First-principles data

With r²SCAN, we obtain for the recoil ejection of I from the surface of H/Si(100)-(2×1) (1 H per dimer atom, then H → I at 1.7 nm⁻²) (I recoil perpendicular to and away from the surface, outermost site, 1 I–Si surface bond, cell area 1.18 nm², 0 K) (remark: Bader's method divides the host's own bonds unreliably) an avg. Bader charge (bonded Si neighbors, pre-kick) of 0.34 e.